DFT results

Within LDA, ordered Ta$_{0.5}$Nb$_{0.5}$W$_{2}$Mo$_{5}$ in P4/mmm (remark: doubtful: it includes the strain energy of another functional's geometry) is found to have an energy of mixing from NbW2Mo5 and TaW2Mo5 in the I4/mmm structure of -0.226 meV/atom.